tetragonal NbPd6Cu (P4/mmm, tetragonal) / r²SCAN / unit-cell parameter a: 3.909 Å / c-axis lattice parameter: 7.721 Å
tetragonal CaMg4Ag2 (P4_2/mnm, tetragonal) / HSE06 / density of states within about 0.4 eV of the Fermi energy: 0.330 states/eV per atom